Heusler FeCo2Ga | LDA | density of states within about 0.4 eV of the Fermi level 0.753 states/eV per atom | spin polarisation near the Fermi level -37.40 % | largest spin moment on one atom 2.659 μB